reaction 2 Ni(EtCp)2(g) + 54 Al(CH3)2Cl(g) → Ni2Al3(s) + 24 AlH(CH3)2(g) + 27 Al(CH3)Cl2(g) + 18 C2H2(g) + 25 CH3(g) / RPBE//rev-vdW-DF2 (remark: this method missed its lab check, putting depositions too far uphill) / electronic energy change of the reaction, ΔE: 95.63 eV / Gibbs reaction energy at 200 °C, all gases at 1 bar each: 63.12 eV / Gibbs reaction energy at 300 °C, all gases at 1 bar each: 57.72 eV / Gibbs reaction energy at 400 °C, all gases at 1 bar each: 52.25 eV
IrO2 in P42/mnm, Li migration by the vacancy mechanism, on Ir's site, paired with a vacancy of Ir / RPBE on r²SCAN geometries (remark: the same calculation in r2SCAN missed its lab check; a structure wasn't relaxed in its final electronic state) / Q at fixed vacancy concentration: 3.74 eV
amorphous In-Ga-Zn-O (In:Ga:Zn = 2:1:3), O atom (neighbours Ga at 1.82 Å (which has 4 O), Zn at 1.90 Å (4 O), In at 2.21 Å (6 O), In at 2.63 Å (6 O)), no defects, quench #3, broadening = 1 eV, energy calibrated to expt. ZnO peak / LAK with a full core hole on r²SCAN geometries (remark: not checked against measurements; a learned potential made the glass) / σ_peak (O K-edge absorption, 1st of 3 peaks): 1.09 Mb / cross section at the 2nd of 3 maxima in the O K-edge NEXAFS: 0.72 Mb / peak absorption cross section σ_peak at the oxygen K edge (3rd peak out of 3): 0.39 Mb
amorphous InGaO_x (In/Ga = 1/1), O atom (bonded to 2 In and 2 Ga; to 2 In and 1 Ga without the defect; 3.44 Å from the defect) at an O vacancy with one H 3.3 Å away (charge -1; as H on metal; the missing O was bonded to 1 In and 2 Ga; the metals nearest to the vacant site are In at 1.5 Å, Ga at 1.7 Å, Ga at 2.7 Å, Ga at 3.5 Å and In at 3.7 Å) / LAK on r²SCAN geometries (remark: such values missed their lab check; a learned potential made the glass; metals trap two of the electrons, and in HSE06 such forms are almost never as stable as charge +1) / ¹⁷O quadrupolar coupling constant C_Q: -2.13 MHz
ruthenium (Ru) in P63/mmc, periodically ordered alloy containing 1 Ti_Ru per 16 Ru lattice sites, cell formula Ru15Ti, SG P-6m2, charge 0, tensile axis [0001], other σij = 0 / DFT (r2SCAN) (remark: run without spin, though a magnetic state lies lower at the highest stress) / transverse strain ε_[2-1-10] under an applied tensile strain of 1%: -0.2 % / transverse strain ε_[2-1-10] under an applied tensile strain of 2.5%: -0.6 % / transverse strain ε_[2-1-10] under an applied tensile strain of 5%: -1.0 % / transverse strain ε_[2-1-10] under an applied tensile strain of 7.5%: -1.5 % / transverse strain ε_[2-1-10] under an applied tensile strain of 10%: -1.9 % / transverse strain ε_[2-1-10] under an applied tensile strain of 12.5%: -2.3 %
diamond cubic Si in Fd-3m, Au on Si's site next to S on Si's site, charge +1, spin 1, about C3v symmetry, nucleus: S with 3 Si at 2.32 Å and 1 Au at 2.71 Å, part of the defect, 2.71 Å from the atom with the most spin / hybrid DFT (HSE06) (remark: the ground state is unsure; the isotropic part lacks core polarization) / isotropic component of the sulfur-33 hyperfine interaction: -2.08 MHz / b(³³S) [A∥ = a + 2b]: -0.45 MHz
La-doped ferroelectric orthorhombic HfO2 (Pca2_1, 12.5% of cation sites) with charge-compensating vacancies on 3.12% of the O sites and the dopants successively filling adjacent cation planes perpendicular to the a axis, mechanically free, Hf28La4O62 cell, monodomain, long axis as 1, polarization as 3, sign of P taken from the fluorite reference / hybrid DFT (HSE06) (remark: not checked against measurements) / stiffness matrix element C11: 338 GPa / stiffness matrix element C22: 379 GPa / stiffness matrix element C33: 373 GPa / stiffness matrix element C23: 129 GPa / stiffness matrix element C13: 108 GPa / stiffness matrix element C12: 136 GPa
a-Si3N4 (NH2 areal density = 4.3 nm⁻², NH areal density = 4.3 nm⁻²), etch step (*N)3SiF + HF(g) → (*N)2SiF2 + *NH (HF breaking the Si-N back bond), at the Si atom initially bonded to one F (1.61 Å) and three N (1.74, 1.74, 1.75 Å), 1.75 Å bond cleaved, 1.16 nm² surface cell / transition-state theory on r²SCAN+rVV10 (remark: this method missed its lab check on barriers; a proton is already shared or passed in the adsorbed state; its edge-sharing tetrahedra may be unusually reactive; one patch of a glass that a learned potential made; one site of one small amorphous model; the surface is metastable, as it has a lower form) / log10 of the rate constant in s⁻¹ for reaction from the adsorbed state at 25 °C: -20.6 / log10 of the rate constant in s⁻¹ for reaction from the adsorbed state at 250 °C: -6.2 / log10 of the rate constant in s⁻¹ for reaction from the adsorbed state at 600 °C: 1.5
the reaction Ni(CH2CHCH2)2* → Ni(CH2CHCH2)(CH2CHCH)* + H* on Ni-terminated δ-Ni2Si(100) (axes b < a < c) precovered with 2.9 N(CH3)2 per nm², 1.05 nm² cell / harmonic transition-state theory on optB88-vdW//rev-vdW-DF2 (remark: the same calculation in rev-vdW-DF2 missed its lab check on clean surfaces' barriers; the layer rearranges into a higher form than its reference, and a lower one may exist; may be too fast, as any rise to the separated fragments isn't counted) / log10 γ (reaction probability per gas-phase collision with the surface, no blocking by the layer, 300 °C): -1.2
NH2* + O* → NH* + OH* on Al/Cu-terminated η2-CuAl(001) (b < c < a setting) / RPBE//rev-vdW-DF2 (remark: not checked against measurements) / ΔE_rxn (species adsorbed separately): 0.76 eV
zinc orthostannate (Zn2SnO4) in P4122, substitutional Al impurity at the Sn site (Al_Sn) / hybrid DFT (HSE06) / d_min(Al–O), q = +1: 1.86 angstrom / displacement of Al from the lattice site in charge state +1: 0.26 angstrom / d_min(Al–O), q = -1: 1.90 angstrom / displacement of Al from the lattice site in charge state -1: 0.00 angstrom
Ag in Fm-3m, dissolved Rh / PBEsol on r²SCAN geometries (remark: the same calculation in r2SCAN missed its lab check on differences between solutes) / equilibrium Ea for diffusion via vacancies, from the ground-state site: 2.29 eV